Calculations on the initial uptake of bis(cyclopentadienyl)ruthenium after the inhibitor 3-hexyne (100 Pa; a layer with a one-molecule gap in each cell wherever it stays) on bare TiN(100) against amorphous SiO₂ terminated by 4.1 OH per nm² (precursor pressure of 10 Pa) with transition-state theory on optB88-vdW//r2SCAN+rVV10 (no better than guessing on published processes) (remark: r2SCAN+rVV10 missed its lab check on sticking probabilities; first steps on ideal surfaces, not a film's selectivity; one patch of a glass that a learned potential made; the limits are for a further step that takes 1 s or no time; the slab has a lower form; this approach missed its lab check on selectivity; uptake on TiN(100) is rough) yield a lower limit of log10 of the uptake rate on TiN(100) over that on SiO2 (150 °C) of 3.3, a lower limit of log10 of the uptake rate on TiN(100) over that on SiO2 (250 °C) of 1.9, a lower limit of log10 of the uptake rate on TiN(100) over that on SiO2 (350 °C) of 0.9, a upper limit of log10 of the uptake rate on TiN(100) over that on SiO2 (150 °C) of 6.1, a upper limit of log10 of the uptake rate on TiN(100) over that on SiO2 (250 °C) of 4.1 and a upper limit of log10 of the uptake rate on TiN(100) over that on SiO2 (350 °C) of 2.8.